When a (1 1 0)-oriented cubic AuInSn surface in No. 216 (slab thickness = 9.3 Å) is calculated with LDA, the E_surf is 0.79 J/m². When the (100) surface of La4CoTe2 in I4/mmm (4.8 Å film) is calculated with HSE06 (remark: doubtful: it includes the strain energy of another functional's geometry), the E_surf is 0.61 J/m². We ran PBEsol on a (0 0 1)-oriented orthorhombic V11Mo surface in No. 71 (slab thickness = 19.0 Å) and found that its E_surf is 2.80 J/m². When a (10-10)-oriented trigonal V3Mo2Cr4 surface in No. 164 (slab thickness = 10.8 Å) is calculated with r2SCAN, the E_surf is 3.48 J/m². When a (0 1 0)-oriented monoclinic BaPbHgO2Br2 surface in No. 8 (slab thickness = 8.2 Å) is calculated with MACE-MPA-0+D3(BJ) (machine-learned potential), the E_surf is 0.52 J/m². When a (0 0 1)-oriented monoclinic LaRuSn surface in No. 12 (slab thickness = 9.9 Å) is calculated with HSE06 (remark: doubtful: it includes the strain energy of another functional's geometry), the E_surf is 0.77 J/m². We ran r2SCAN+SOC on the (110) surface of MgSc2Ir in P4/mmm (13.2 Å film) and found that its E_surf is 1.14 J/m². We ran PBEsol on a (1 0 1)-oriented tetragonal Hf5VRu4 surface in No. 123 (slab thickness = 12.6 Å) (remark: not the ground state; doubtful) and found that its E_surf is 2.94 J/m². We ran PET-OMat-S (machine-learned potential) on a (11-20)-oriented trigonal NiCu3Al6 surface in No. 156 (slab thickness = 4.1 Å) and found that its E_surf is 1.20 J/m². When a (1 1 0)-oriented tetragonal Ti2TaBi surface in No. 123 (slab thickness = 9.8 Å) is calculated with PBEsol, the E_surf is 1.40 J/m². When the (100) surface of GdTe2 in P4/nmm (11.0 Å film) is calculated with r2SCAN (remark: doubtful: it includes the strain energy of another functional's geometry), the E_surf is 0.49 J/m². We ran MS-PBEl on a (0 1 0)-oriented TiNiSi-type TiPtGe surface (slab thickness = 5.8 Å) (remark: doubtful: it includes the strain energy of another functional's geometry) and found that its E_surf is 2.06 J/m². When a (10-10)-oriented hexagonal Ti2Si surface in No. 189 (slab thickness = 11.8 Å) is calculated with MACE-MPA-0 (machine-learned potential), the E_surf is 2.13 J/m². We ran HISS+SOC on a (0 1 0)-oriented monoclinic BiAlTe3 surface in No. 11 (slab thickness = 12.4 Å) (remark: doubtful: it includes the strain energy of another functional's geometry) and found that its E_surf is 0.11 J/m². We ran r2SCAN on a (10-11)-oriented hexagonal HfCu2 surface in No. 191 (slab thickness = 6.7 Å) and found that its E_surf is 1.81 J/m². When a (0001)-oriented hexagonal Ba3CrN3 surface in No. 176 (slab thickness = 10.8 Å) is calculated with r2SCAN+rVV10, the E_surf is 0.71 J/m².